Computed values

Task: estimate the hybrid DFT (HSE06) result for MgZn2-type KAg2.
Answer: density of states N(E) averaged over approximately EF ± 0.4 eV 0.275 states/eV per atom

Task: estimate the DFT (PBEsol) result for Ca3Zn8In3 [C2/m].
Answer: density of states N(E) averaged over approximately EF ± 0.4 eV 0.381 states/eV per atom

Q: What does hybrid DFT (HSE06) give for the point defect In_Sn in Ni3Sn-type Mn3Sn (1 in 6) (remark: doubtful: the result may owe much to the strain of another method's geometry)?
A: The density of states N(E) averaged over approximately EF ± 0.4 eV is 0.500 states/eV per atom, the spin polarisation in the vicinity of the Fermi level is -52.57 %, the total spin moment ms of the cell is 72.14 μ_B and the maximum local spin moment is 4.089 μ_B.

Task: estimate the rMS-RPBEl result for the point defect Ta_Mo (8-fold site) in rhombohedral Mo6Cr7 [R-3m, rhombohedral] (1 in 24).
Answer: density of states N(E) averaged over approximately EF ± 0.4 eV 1.067 states/eV per atom

Task: estimate the DFT (PBEsol) result for Co substituting for Fe in Fe2NiB2 [P4/mbm] (1 in 16).
Answer: density of states N(E) averaged over approximately EF ± 0.4 eV 0.816 states/eV per atom, spin polarisation in the vicinity of the Fermi level -16.84 %, total spin moment ms of the cell 23.69 μ_B and maximum local spin moment 1.529 μ_B

Q: What does hybrid DFT (HSE06) give for ZrTi2VSi8 [Amm2]?
A: The density of states N(E) averaged over approximately EF ± 0.4 eV is 0.283 states/eV per atom.

Task: estimate the DFT (r2SCAN) result for the point defect Ge_C (next to 3 Cr and 3 Ti) in trigonal TiCr3C2Si2 [P3m1, trigonal] (1 in 8) (remark: doubtful).
Answer: density of states N(E) averaged over approximately EF ± 0.4 eV 0.575 states/eV per atom, spin polarisation in the vicinity of the Fermi level -2.36 %, total spin moment ms of the cell 8.951 μ_B and maximum local spin moment 2.198 μ_B

Task: estimate the HSE06+D3(BJ) result for the point defect Cl_Se (site 2 of 6) in trigonal HfZr3Se6Te2 [P3m1, trigonal] (1 in 24).
Answer: density of states N(E) averaged over approximately EF ± 0.4 eV 0.181 states/eV per atom